DFT results

wurtzite ZnSe, (11-20) in-plane biaxial strain of +2% / DFT-r2SCAN / mean phonon thermal conductivity κph at a temperature of 300 K: 14.09 W/mK / lattice thermal conductivity perpendicular to the c axis at room temperature: 13.83 W/mK / c-axis lattice thermal conductivity at room temperature: 14.61 W/mK / orientation-averaged phonon thermal conductivity at room temperature for isotopically pure material: 15.01 W/mK [measured: unstrained ZnSe (F-43m): thermal conductivity 18 W/(m K) (300 K, CVD material), thermal conductivity 18 W/(m K) (polycrystal, CVD); unstrained ZnSe (cubic, F-43m): thermal conductivity 18 W/(m K) (single crystal)]
zinc-blende InP (space group F-43m) / DFT-PBEsol / mean phonon thermal conductivity κph at a temperature of 300 K: 66.45 W/mK / orientation-averaged phonon thermal conductivity at room temperature for isotopically pure material: 67.17 W/mK [measured: thermal conductivity 0.7 W/(cm K) (zincblende, 300 K)]